Calculated properties

α-cristobalite SiO2(101) with 4.9 single silanols per nm², reaction O-H* + CoCp2 → O-Co(C5H5)* + CpH (first ligand exchange), 1.63 nm² cell by HSE06-D3(BJ)//r²SCAN+rVV10 (remark: r2SCAN+rVV10 missed its lab check on barriers; a higher saddle may lie on the way; a spin crossing wasn't calculated) → activation barrier from the adsorbed state 1.18 eV, transition state energy with respect to the isolated reactants 0.41 eV, Ea,rev (from adsorbed products) 0.67 eV
Si(001)-(2×1):H surface, apart from the reacting sites, reaction SiH2Cl* + H* → SiH2* + HCl(g) (elimination from an adsorbed fragment; the group's Cl leaves with the other site's H) at the two atoms of one dimer (Ge-SiH2Cl and Ge-H), cell cross-section 2.36 nm² parallel to the surface by RPBE//r²SCAN+rVV10 (remark: not checked against measurements; a lower path may exist) → Ea (relative to the path's starting point) 2.65 eV
sp²-bonded amorphous BN, reaction B-N + NH3 → B-NH2 + H-N of one molecule with one B-N bond, arithmetic mean across 3 typical bonds by rev-vdW-DF2 on r²SCAN+rVV10 geometries (remark: barely checked against measurements; the glass is a bond-switching model; probably about 0.2 eV too low, to judge by coupled cluster on molecules; at some sites the attacked bond doesn't fully break; at some sites it includes the molecule's move from another atom, where it may react more easily; at some sites the molecule is no longer intact at the start) → reaction barrier measured from the molecule's most stable state beside the bond 1.92 eV
(0001) surface of β-Si3N4 terminated by NH2 (6.0 nm⁻²) and NH (6.0 nm⁻²), etch step (*N)2(*NH)SiBr + HF(g) + H2O(g) → (*N)2SiBrF···*NH2 + H2O(g) (HF adding across the Si-N back bond (to *NH), with H2O as the proton's relay), computational cell spanning 1.50 nm² in the surface plane by HSE06-D3(BJ)//r²SCAN+rVV10 with a CCSD(T) cluster correction (remark: r2SCAN+rVV10 missed its lab check on barriers) → energy barrier from the adsorbed reactants to the transition state 1.77 eV, barrier height relative to the separated reactants 0.73 eV